Computed values

Mn2PtSb6 (P-31m, No. 162) by r²SCAN → nearest neighbours (Mn–Sb) 2.67 Å, nearest neighbours (Pt–Sb) 2.72 Å